TiHfPb₂O₆ in Fm3̄m, No. 225, -2.4% [110] uniaxial strain
functional: DFT-PBEsol
remark: doubtful
average electron effective mass: 0.33 m0

Sc₂O₃ in R3m, No. 160, -2.4% [112̄0] uniaxial strain
functional: DFT-PBEsol
remark: doubtful
average electron effective mass: 0.86 m0

ordered In₀.₈Ga₀.₂P in Imm2, No. 44, -2.4% [001] uniaxial strain
functional: DFT-PBEsol
average electron effective mass: 0.06 m0

VAsO5 in P-1, +3% biaxial strain in the (001) plane
functional: GLLB-SC
remark: doubtful
average electron effective mass: 5.94 m0

GaInO₃ in Cm, No. 8, -2% [010] uniaxial strain
functional: DFT-PBE
average electron effective mass: 0.18 m0

orthorhombic SiSe₂ in Ibam, No. 72, ε_biax = +1.5% in the (100) plane
functional: GLLB-SC
average electron effective mass: 0.74 m0

NbLaPb₂O₆ in Pmm2, No. 25, [001] axis strained by -3%, remaining dimensions unchanged
functional: DFT-PBEsol
average electron effective mass: 0.39 m0

AlAgCl₂Br₂ in Cm, No. 8
functional: PBE+D3(BJ)
average electron effective mass: 0.35 m0

TiO2 in P42/nmc
functional: DFT-PBE
average electron effective mass: 0.75 m0
measured: TiO2 (anatase, I41/amd): electron mass = 1 m_e (smallest effective mass, slightly oxygen-deficient)

ordered GaSe₀.₅S₀.₅ in P3m1, No. 156, +3% [11̄00] uniaxial strain
functional: PBE+D3(BJ)
average electron effective mass: 0.15 m0

SnSiO4 in P21
functional: DFT-PBEsol
average electron effective mass: 0.53 m0

Li₈GeO₆ in R3̄, No. 148, under biaxial strain of +1.6% in the (0001) plane, other dimensions fixed
functional: DFT-PBE
average electron effective mass: 0.64 m0

YGaO3 in P3m1
functional: DFT-PBE
average electron effective mass: 0.26 m0

rutile SnO₂, pressurized to 8 GPa
functional: DFT-PBEsol
average electron effective mass: 0.20 m0
measured: SnO2 (P42/mnm) at ambient pressure: electron mass = 0.3 m_e (density-of-states)

SiGe₂N₄ in P2₁/m, No. 11
functional: MS2
average electron effective mass: 0.31 m0

Ti₂ZrBa₃O₉ in Amm2, No. 38, under biaxial strain of +3% in the (100) plane, other dimensions fixed
functional: WC
average electron effective mass: 0.92 m0